Computed values

formula & symmetry & system & functional & unit-cell parameter a [Å] & lattice parameter b [Å] & c-axis length [Å] & volumetric mass density [g/cm3] & ⟨d$_{NN}$⟩ [Å] & smallest first-neighbour distance of germanium [Å] \\
\hline
monoclinic SnGe$_{6}$Si$_{3}$ & Cm & +2.4% axial strain in the [100] direction & PBEsol & 13.63 & 4.004 & 9.879 & 4.561 & 2.440 & 2.413 \\